Calculated properties

When fcc Pt is calculated with MACE-MPA-0 (machine-learned potential), the bulk modulus is 250 GPa. Experiment gives it a bulk modulus of 278.3 GPa (298 K, isothermal).